Computed values

| crystal | system | theory | remark | result |
|---|---|---|---|---|
| single Ir atom on freestanding 1H-TaS2 monolayer with one S vacancy in the top S layer | at the saddle point for penetration through the sheet | rev-vdW-DF2 | - | deformation energy of the sheet 3.06 eV |
| (Zn, Hf)-codoped w-AlN with Zn on 12.5% and Hf on 12.5% of cation sites | no applied stress, one SQS realization with cell contents Al36Zn6Hf6N48 | r²SCAN+rVV10 | - | density 4.855 g cm⁻³; effective polar phonon frequency perpendicular to c 612 1/cm; effective IR-active phonon frequency for E ∥ c 479 1/cm |
| splitting of Ru(CH2CHCHCH)(CO)3* into co-products Ru(CO)3* and CH2CHCHCH* on the (0001) face of ruthenium | - | optB88-vdW//rev-vdW-DF2 | the same calculation in rev-vdW-DF2 missed its lab check; the barrier may be far too high, as the path may not begin at the reactant's lowest pose | activation energy (Ea) relative to the adsorbed reactant state 0.49 eV |
| HCl adsorbed on zinc-blende ZnS(110), with one H2S for each top Zn, a third of them split into SH and H | coverage 0.82 × 10¹⁴ cm⁻², molecular state | ωB97M-V//r²SCAN+rVV10 | not checked against measurements; the surface is metastable, as it has a lower form; at best metastable, as a reacted form is lower in r2SCAN+rVV10 | adsorption energy (negative if bound) -0.34 eV |
| SiCl3F adsorbed on the (110) facet of Mo5Si3 with Si as the terminating layer | - | detailed balance with unit sticking on optB88-vdW//rev-vdW-DF2 | the same calculation in rev-vdW-DF2 missed its lab check on binding energies | log10(k_des/s⁻¹) at 200 °C 11.4; log10(k_des/s⁻¹) at 300 °C 12.2; log10(k_des/s⁻¹) at 400 °C 12.6 |
| low-density amorphous InGaZnO4 (4.75 g/cm³) | O atom (bonded to 1 Ga and 2 Zn; 3.12 Å from the defect) at an O vacancy holding one H (charge +1; as H on metal; the missing O was bonded to 1 In, 1 Ga and 1 Zn; nearest metals Zn at 1.8 Å, Ga at 2.2 Å, In at 2.2 Å, Ga at 3.2 Å and Zn at 3.7 Å) | HSE06 on r²SCAN geometries | such values missed their lab check; a learned potential made the glass | electric quadrupole coupling constant C_Q of the O-17 nucleus 6.00 MHz |
| antipolar orthorhombic (Pbca) ZrO2 with La on 3.12% of the cation sites, Ga on 3.12% of the cation sites and compensating vacancies on 1.56% of the O sites | stress-free, one quasi-random Zr30LaGaO63 cell | DFT (LDA) | not checked against measurements | total energy relative to the ferroelectric orthorhombic phase (Pca21) -16.7 meV per formula unit |
| bare monoclinic HfO2(001) | C atom (in C2H5S; bonded to 2 H, C and S) of reacted EtSH (split into C2H5S (on Hf) and H (on O)), coverage 0.95 per nm² | HSE06 ΔSCF on r²SCAN+rVV10 geometries | its lab check passed, but had no case like this; the surface is metastable, as it has a lower form; other products may be lower | C 1s core ionization energy (relative to the vacuum level of the surface with no adsorbate, calibrated using one experimental peak) 290.44 eV |